1. V₄Ge₂N (Pbam, no. 55): r2SCAN meta-GGA cell volume per atom 13 Å3/atom
2. RbNaB₂Br₈ (R3̄, no. 148): r2SCAN+rVV10 cell volume per atom 28 Å3/atom
3. AgZn₄Ga₅ (C2/m, no. 12): r2SCAN meta-GGA cell volume per atom 17 Å3/atom
4. RbSrCoH₆ (F4̄3m, no. 216): r2SCAN meta-GGA cell volume per atom 13 Å3/atom